Calculated properties

CaCu4In (F-43m); HISS; mean density of states in a window of roughly ±0.4 eV centred on E_F: 0.299 states/eV per atom
Nb2CrFe3 (R-3m); DFT-PBEsol; mean density of states in a window of roughly ±0.4 eV centred on E_F: 1.332 states/eV per atom
Sn2Si9C (P3m1), neutral Sn vacancy (next to 4 Si), 36-atom cell; OFR2; mean density of states in a window of roughly ±0.4 eV centred on E_F: 0.169 states/eV per atom
Ir2Rh3 (P-1), neutral Rh vacancy (site 3 of 3), 30-atom cell; BEEF-vdW; mean density of states in a window of roughly ±0.4 eV centred on E_F: 1.208 states/eV per atom
Ag2V3S6Se (P31m), neutral Ag_V center, 36-atom host supercell; r²SCAN+SOC; mean density of states in a window of roughly ±0.4 eV centred on E_F: 0.318 states/eV per atom
MgLa2YO (P4/mmm); HISS; mean density of states in a window of roughly ±0.4 eV centred on E_F: 0.679 states/eV per atom
PtCoO2 delafossite, Zr_Pt center, 1-in-7 replacement; DFT-HSE06; mean density of states in a window of roughly ±0.4 eV centred on E_F: 0.128 states/eV per atom
RhCuAl2 (Fm-3m); TM; mean density of states in a window of roughly ±0.4 eV centred on E_F: 0.378 states/eV per atom
Pt12GaSn3 (P4/mmm), neutral v_Sn center (site 2 of 2), 32-atom host supercell; DFT-r2SCAN; mean density of states in a window of roughly ±0.4 eV centred on E_F: 0.540 states/eV per atom
Mg6CrNiO8 (P4/mmm), neutral v_O center (next to 4 Mg and 2 Ni), 32-atom host supercell; DFT-PBEsol; mean density of states in a window of roughly ±0.4 eV centred on E_F: 0.164 states/eV per atom; spin polarization near E_F: -16.95 %; net spin magnetisation per cell: 8.386 μ_B; maximum local spin moment: 2.893 μ_B
La3Cu2Zn7 (C2/m), Pd_Cu center, 1-in-6 replacement; DFT-PBEsol; mean density of states in a window of roughly ±0.4 eV centred on E_F: 0.616 states/eV per atom
Sb3Te2 (R-3m); DFT-PBEsol; mean density of states in a window of roughly ±0.4 eV centred on E_F: 0.502 states/eV per atom
Co2Al3Si (Fd-3m), neutral C_i center, 24-atom host supercell; DFT-r2SCAN; mean density of states in a window of roughly ±0.4 eV centred on E_F: 0.439 states/eV per atom
UPt2Sn (P6_3/mmc); rMS-RPBEl; mean density of states in a window of roughly ±0.4 eV centred on E_F: 1.569 states/eV per atom; spin polarization near E_F: 41.28 %; maximum local spin moment: 1.269 μ_B
L12 PdCu3; DFT-HSE06; mean density of states in a window of roughly ±0.4 eV centred on E_F: 0.245 states/eV per atom
bcc Fe (Im-3m), Ta substituting for Fe, 12.5% Ta; DFT-r2SCAN; mean density of states in a window of roughly ±0.4 eV centred on E_F: 0.560 states/eV per atom; spin polarization near E_F: -28.08 %; net spin magnetisation per cell: 14.97 μ_B; maximum local spin moment: 2.675 μ_B
W4Mo3CrC8 (Amm2); DFT-PBEsol; mean density of states in a window of roughly ±0.4 eV centred on E_F: 0.215 states/eV per atom
ZrCo2Zn (P4/mmm); DFT (LDA); mean density of states in a window of roughly ±0.4 eV centred on E_F: 0.354 states/eV per atom
Ta2NbWS8 (P3m1); r²SCAN+rVV10; mean density of states in a window of roughly ±0.4 eV centred on E_F: 0.498 states/eV per atom
BaGaSnSb3 (P2_1/m); DFT-HSE06; mean density of states in a window of roughly ±0.4 eV centred on E_F: 0.135 states/eV per atom
ZrPtIn5 (P4/mmm), Al substituting for In (11-fold site), 1 in 20; r²SCAN+SOC; mean density of states in a window of roughly ±0.4 eV centred on E_F: 0.407 states/eV per atom
V3Cr5 (Im-3m), Co_Cr center (next to 8 Cr), 1-in-20 replacement; DFT-PBEsol; mean density of states in a window of roughly ±0.4 eV centred on E_F: 0.768 states/eV per atom
Pt4Au (C2/m); DFT-PBEsol; mean density of states in a window of roughly ±0.4 eV centred on E_F: 1.249 states/eV per atom; Hill shear modulus: 57.88 GPa; aggregate Young's modulus Y (VRH): 161.7 GPa; ν (Hill average): 0.397; longitudinal sound velocity v_l (polycrystalline): 4.004 km/s; v_t (polycrystal): 1.657 km/s
ScTi2Al4 (I4/mmm); DFT (LDA); mean density of states in a window of roughly ±0.4 eV centred on E_F: 0.917 states/eV per atom